Computed values

compound & symmetry & functional & calculated band gap [eV] \\
\hline
monoclinic K2O4Se & P21/c & HSE & 3.75 \\